Calculated properties

With r²SCAN+rVV10, we obtain for the reaction O-H* + HfCl4 → O-HfCl3* + HCl at a full inhibitor layer of (dimethylamino)trimethylsilane (bound by SiMe3(NMe2) + H* → SiC3H9* + C2H7N; 2.8 per nm²), less one molecule per cell, on amorphous SiO2 with 4.1 OH per nm² (1.45 nm² cell) (remark: one patch of a glass that a learned potential made; the slab has a lower form) a TS bond length of the reacting H–Cl pair of 1.45 Å, a TS bond length of the reacting Hf–O pair of 2.12 Å, a TS bond length of the reacting O–H pair of 1.37 Å and a TS bond length of the reacting Hf–Cl pair of 2.76 Å.